Mn5V3Ti4 (Amm2, #38) by r²SCAN → volume 14.2 Å³/atom
HgZrS2 (R-3m) by rev-vdW-DF2 (remark: with spin-orbit coupling) → energy above competing phases 33 meV/atom